Simulation summary

Crystal  Space group  System  Method  Result
orthorhombic IrWO<sub>5</sub> (iridium tungsten oxide)  Amm2  O-site N (next to 2 W), 5% N-doped  r2SCAN+D3(BJ)  DOS within ~0.4 eV of E<sub>F</sub> 0.241 states/eV per atom
SrPtAgGa2  P4/nmm  (100) surface, 6.6 Å film  PET-OMat-S (machine-learned potential)  surface formation energy 0.7 J m-2